DFT results

| Crystal | Symmetry | Method | Result |
|---|---|---|---|
| Nb₃S₂ | I4/mmm | r²SCAN+rVV10 | bulk modulus B 83 GPa |
| CaMnB₄ | Cmmm | r²SCAN | volume dependence of the magnetic moment, ∂ln m/∂ln V 2.10; bulk modulus B 165 GPa |
| Ba₂GeO₂S₂ | P2₁/m | r²SCAN | elastic constant C11 75.1 GPa; elastic constant C12 31.3 GPa; elastic constant C13 26.7 GPa; elastic constant C22 93.7 GPa; elastic constant C23 22.8 GPa; elastic constant C33 72.1 GPa |
| BaCrAsO₆ | P312 | r²SCAN+U | minimum arsenic–oxygen bond distance d_min 1.83 Å; minimum chromium–oxygen bond distance d_min 1.86 Å; minimum barium–oxygen bond distance d_min 2.70 Å |